Computed values

Compound, System, Functional, Remark, "C 1s core ionization energy (relative to the vacuum level of the surface with no adsorbate, calibrated using one experimental peak) [eV]"
(101) face of alpha-cristobalite SiO₂ carrying 4.9 hydroxyls per square nanometre as single silanols, "C atom (in C4H12NOSi; bonded to N and 3 C) of the adsorbed product of the step O-SiH2(NHtBu)* + OH → O-SiH(NHtBu)(OH)* + H (earlier: SiH2(NHtBu)2 binds at O-H and loses NHtBu as tBuNH2), coverage = 0.61/nm2", PBEsol ΔSCF on r2SCAN+rVV10 geometries, "its lab check passed, but had no case like this; the product may have lower forms", 291.69
"InGaZnO₄ (amorphous, 6.9 surface OH per nm²)", "C atom (in C8H18N2W; bonded to N and 3 C; one of 2 alike) of the adsorbed product of the step O-H* + O-W(NtBu)2(NMe2)* → (O)2W(NtBu)2* + HNMe2 (earlier: W(NtBu)2(NMe2)2 binds at O-H and loses NMe2 as HNMe2), coverage = 0.86/nm2", PBEsol ΔSCF on r2SCAN+rVV10 geometries, "its lab check passed, but had no case like this; one small patch, and a learned potential made the glass; the surface is metastable, as it has a lower form; the product may have lower forms", 290.84